Calculations on a neutral v_N center (next to 3 W and 3 Zr) in ZrNbW₂N₄ in P-6m2 (32-atom supercell, referenced to the pure elements) with SevenNet-0 (machine-learned potential) yield a defect formation energy of 1.35 eV.
With HSE06, we obtain for the (110) surface plane of LiCaCoH₆ in F-43m (film thickness 4.7 Å) a slab thickness between the outermost nuclei of 4.173 Å and a minimum interatomic distance of 1.504 Å.
Calculations on a Nb_Ti center in TiAl₃ (titanium trialuminide) in C2/m (1 out of 9) with r²SCAN yield a unit-cell edge length a of 5.043 Å, a lattice parameter b of 2.912 Å, a c of 9.114 Å, a ⟨d⟩ from the doped site to its 12 NNs of 2.862 Å and a volume change per atom of 0.258 %.
With HSE06, we obtain for MgFe2P2O8 in P1 (remark: doubtful) a computed largest spacing between adjacent energy levels near the Fermi level of 3.232 eV and a computed gap between the highest occupied and lowest unoccupied levels of 3.232 eV.
With r²SCAN, we obtain for a neutral v_Nb center in NbNi₂ in I4/mmm (27-atom host supercell) an average outward relaxation of the first-neighbor shell around the defect of -0.007 Å and a greatest distance moved by any host atom of 0.557 Å.
Calculations on S substituting for Br (next to 2 Mg and 1 Ni) in Mg2NiBr6 in C2/m (1 in 18) with LDA (remark: doubtful: it includes the strain energy of another functional's geometry) yield a substitution energy of 1.87 eV.
With r²SCAN, we obtain for the (11-20) surface of Al5P2Sb3 in R3m (8.3 Å film) a CBM depth below vacuum of 4.14 eV.
Calculations on a thin (100)-oriented layer of Mg₂LaZn₂ (thickness ≈ 9 Å, indices referred to the ordered cell, Ce substituted for the outermost La) with LDA yield an E_vac − EF of 3.61 eV.
With r²SCAN, we obtain for the (010) surface of Cs2SiH2F4 in C2/m (11.8 Å film) an ionization energy of 5.80 eV.
With PBEsol, we obtain for the (010) surface plane of NbVSb₄ in Cm (film thickness 3.6 Å) an E_vac − EF of 4.62 eV.
Calculations on the (010) surface plane of BeZn₃SeTe₃ in Cm (film thickness 8.3 Å) with PBEsol+D3(BJ) (remark: doubtful: it includes the strain energy of another functional's geometry) yield an E_surf of 0.62 J/m2.
Calculations on a Mg_Ge center in cristobalite-like germanium(IV) selenide in I-42d (Mg doping level: 10%) with PBEsol (remark: doubtful: the cell's symmetry or starting geometry may have kept it from a lower structure) yield a unit-cell edge length a of 5.514 Å, a c of 10.12 Å, a ⟨d⟩ from the doped site to its 4 NNs of 2.574 Å and a volume change per atom of -4.503 %.
Calculations on AgSn₅ in Fmmm with rev-vdW-DF2 yield a density of states within about 0.4 eV of the Fermi energy of 0.434 states/eV per atom.
Calculations on a thin (10-10)-oriented layer of Cs₂CaCdI₆ (thickness of about 7 Å, with substitution of the outermost I by Br) with rev-vdW-DF2 yield a CBM depth below vacuum of 2.73 eV.
With PBEsol, we obtain for the (110) surface of Sc2RhPd in P4/mmm (4.5 Å film) a density of states within about 0.2 eV of the Fermi energy of 0.628 states/eV per atom.
With PBEsol+DMFT, we obtain for MnRuNiAl in F-43m a maximum long-time d-shell magnetic moment in the paramagnetic phase of 3.393 μ_B and a largest instantaneous d-shell magnetic moment of 3.592 μ_B.
Calculations on the (10-10) surface of Ta5Mo in P-3m1 (4.0 Å film) with HSE06 (remark: doubtful: it includes the strain energy of another functional's geometry) yield an E_surf of 3.05 J/m2.
Calculations on a Bi_Sb center in Pt₆CuSb in Fm-3m (1 out of 4) with r²SCAN yield a substitution energy of 0.94 eV.
Calculations on the (001) surface plane of Hf₂CrN₃ in Immm (film thickness 9.2 Å) with HSEsol (remark: doubtful: it includes the strain energy of another functional's geometry) yield an E_surf of 3.14 J/m2.
With PBEsol, we obtain for the (110) surface of Au3Ag2Sn2 in C2/m (7.6 Å film) (remark: doubtful: the cells may differ in a second way, such as a distortion that only some of them made, so their differences needn't come from the stated change) a density of states within about 0.2 eV of the Fermi energy of 0.315 states/eV per atom.
With r²SCAN+rVV10, we obtain for Sr₂MnZnO₂S₂ in Cm a largest on-site spin moment of 3.886 μ_B.
With r²SCAN, we obtain for a Rh_Co center in AuCoS₂ in P6₃/mmc (1 out of 8) a unit-cell edge length a of 3.382 Å, a c of 13.84 Å, a ⟨d⟩ from the doped site to its 6 NNs of 2.330 Å and a volume change per atom of 1.705 %.
Calculations on Ni₃InSn₅ in P6/mmm with r²SCAN yield a density of states within about 0.4 eV of the Fermi energy of 0.565 states/eV per atom.
With r²SCAN, we obtain for FeRuAl₆ in Pmn2₁ an optical transition energy (median) of 2.893 eV and a ΔH_mix relative to FeAl₃ (P42/mnm) and RuAl₃ (P42/mnm) of 5.918 meV per atom.
Calculations on ordered In₀.₅Ga₀.₅As in Pmm2 with r²SCAN yield a unit-cell edge length a of 4.156 Å, a lattice parameter b of 12.55 Å and a c of 5.866 Å.
With HSE06, we obtain for the (11-20) surface plane of W₄Mo₃ in R3m (film thickness 4.4 Å) (remark: doubtful: it includes the strain energy of another functional's geometry) an E_surf of 3.38 J/m2.
With PBEsol, we obtain for the (110) surface plane of Fe₅WSi₄ in P4/mmm (film thickness 7.7 Å) a density of states within about 0.2 eV of the Fermi energy of 0.845 states/eV per atom.
Calculations on Fe substituting for Mn in YMn6Sn6 in P6/mmm (1 in 18) with PBEsol yield a density of states within about 0.4 eV of the Fermi energy of 0.566 states/eV per atom, a spin polarisation in the vicinity of the Fermi level of -11.85 %, a total magnetic moment per cell of 37.24 μ_B and a largest on-site spin moment of 2.337 μ_B.
Calculations on MgZnSi₂Sb₂As₂ in C2 with HSE06 yield a formation enthalpy of -0.17 eV/atom.
Calculations on a neutral v_Ta center (site 2 of 2) in ZrTa₂MoS₈ in Pmm2 (24-atom supercell, referenced to the pure elements) with r²SCAN+rVV10 (remark: doubtful: the cell, or its vacuum, may be too small for this result) yield a defect formation energy of 6.32 eV.
Calculations on the (100) surface of SrPd2ZnAl in I-4m2 (4.2 Å film) with r²SCAN (remark: doubtful) yield an E_vac − EF of 3.41 eV.
With r²SCAN+D4, we obtain for the (010) surface of Al2NP in Cm (8.7 Å film) an E_surf of 1.14 J/m2.